{"formula": "SrWO4 (strontium tungstate)", "sg": "C2/c, monoclinic", "case": "substitutional vanadium impurity at the Sr site, 1 out of 4", "xc": "optPBE-vdW", "remark": "doubtful: it includes the strain energy of another functional's geometry", "ΔE_sub [eV]": 5.33}
{"formula": "Pb5Se2Te3", "sg": "Immm, orthorhombic", "case": "S_Se, 1 out of 6", "xc": "DFT-r2SCAN", "unit-cell edge length a [Å]": 4.498, "b [Å]": 6.414, "unit-cell parameter c [Å]": 22.55, "average bond length at the dopant site (6 nearest neighbors) [Å]": 3.072, "relative change in volume per atom [%]": -0.613}
{"formula": "antiperovskite Sr3SnO", "sg": "Pm-3m", "xc": "AM05", "E_f [eV atom⁻¹]": -1.63}
{"formula": "calcium platinum phosphide (CaPtP)", "sg": "P2_13, cubic", "xc": "DFT-r2SCAN", "DOS near E_F (about ±0.4 eV) [states/eV per atom]": 0.314}
{"formula": "La6Ag5Al", "case": "(010) film, about 8 Å thick ({110} on the underlying cubic axes), with Au for the outermost Ag", "xc": "HSE12s", "DOS near E_F (about ±0.2 eV) [states/eV per atom]": 0.756}
{"formula": "Ba2YOsO6", "sg": "Fm-3m", "case": "(110) surface, 8.8 Å film", "xc": "MACE-MPA-0 (machine-learned potential)", "remark": "not the ground state", "surface energy γ [J/m²]": 1.20}
{"formula": "intermetallic HfZrNb2Sn2 (100) surface", "sg": "I4mm, tetragonal", "case": "8.0 Å thin film", "xc": "r²SCAN+SOC", "remark": "doubtful: it includes the strain energy of another functional's geometry", "surface energy γ [J/m²]": 2.05}
{"formula": "intermetallic Mg4IrCu2", "case": "thin film exposing the (0001) face, roughly 14 angstroms thick, using the ordered phase's crystallographic axes, outermost magnesium atoms replaced by indium", "xc": "v2-sregTM", "remark": "doubtful", "workfunction [eV]": 4.40}
{"formula": "intermetallic RuCu4Al10", "sg": "I4/mmm, tetragonal", "case": "V_Al⁰ (site 2 of 3), 30-atom host supercell, chemical potentials taken from the elemental phases", "xc": "DFT-PBEsol", "defect formation energy [eV]": 2.15}
{"formula": "iron zinc tin oxide (FeZnSnO4)", "sg": "Imma, orthorhombic", "case": "H_i⁰, 28-atom host supercell, chemical potentials taken from the elemental phases", "xc": "r²SCAN+rVV10", "remark": "doubtful: it includes the strain energy of another functional's geometry", "defect formation energy [eV]": 1.38}
{"formula": "Ru6NiCu2Al5", "sg": "P4mm", "case": "Fe substituting for Ru (site 3 of 6), 16.7% Fe", "xc": "DFT-HSE06", "DOS spin polarization near E_F [%]": -32.26, "largest local magnetic moment (spin contribution) [μB]": 2.714}
{"formula": "intermetallic Pt2SnBi (001) surface", "sg": "Pmmn, orthorhombic", "case": "14.8 Å thin film", "xc": "DFT-PBEsol", "computed bandgap [eV]": 0.00}
{"formula": "platinum aluminum silicide (PtAl4Si)", "sg": "R-3m, rhombohedral", "case": "(10-10) facet, 7.3 Å thin film", "xc": "DFT-HSE06", "computed bandgap [eV]": 0.00}
{"formula": "monoclinic wolframite-type copper(II) tungstate (010) surface", "sg": "P2/c, monoclinic", "case": "5.5 Å thin film", "xc": "DFT-PBEsol", "remark": "not the ground state", "surface energy γ [J/m²]": 0.32}
{"formula": "zirconium titanium selenide (ZrTiSe4)", "sg": "P2/m, monoclinic", "case": "Ca_Ti, 1 out of 4", "xc": "r²SCAN+rVV10", "unit-cell edge length a [Å]": 6.031, "b [Å]": 3.753, "unit-cell parameter c [Å]": 6.471, "average bond length at the dopant site (6 nearest neighbors) [Å]": 2.849, "relative change in volume per atom [%]": 2.419}
{"formula": "NiAs-type IrSn (100) surface", "sg": "P6_3/mmc, hexagonal", "case": "10.0 Å thin film", "xc": "DFT-PBEsol", "DOS near E_F (about ±0.2 eV) [states/eV per atom]": 0.640}
{"formula": "Hg7Se2Te5", "sg": "Cm, monoclinic", "xc": "DFT-HSE06", "computed HOMO-LUMO gap [eV]": 0.032}
{"formula": "Rh2AgSn4", "sg": "R-3m", "case": "(10-11) surface, 3.6 Å film", "xc": "TM", "computed bandgap [eV]": 0.00}
{"formula": "AgHg2BSe4", "sg": "I-4, tetragonal", "case": "Sb_Hg (site 1 of 2), 1 out of 8", "xc": "DFT-r2SCAN", "computed maximum bandgap in the neighbourhood of the Fermi energy [eV]": 0.205, "computed HOMO-LUMO gap [eV]": 0.000}
{"formula": "2H-tungsten diselenide", "sg": "P6_3/mmc, hexagonal", "case": "C_Se, 1 out of 16", "xc": "vdW-DF-C09", "remark": "doubtful: it includes the strain energy of another functional's geometry", "ΔE_sub [eV]": 2.93}
{"formula": "intermetallic BaNiCu2 (11-20) surface", "sg": "R-3m, rhombohedral", "case": "4.2 Å thin film", "xc": "PET-OMat-S (machine-learned potential)", "surface energy γ [J/m²]": 0.89}
{"formula": "Cs2SiH2F4", "sg": "C2/m", "xc": "DFT-HSE06", "computed minimum vertical band gap [eV]": 7.324}
{"formula": "Ge5Si7", "sg": "Pmm2", "xc": "DFT-HSE06", "computed maximum bandgap in the neighbourhood of the Fermi energy [eV]": 0.984, "computed HOMO-LUMO gap [eV]": 0.984}
{"formula": "platinum antimonide (Pt7Sb)", "sg": "Fm-3m, cubic", "xc": "DFT (LDA)", "DOS near E_F (about ±0.4 eV) [states/eV per atom]": 1.012}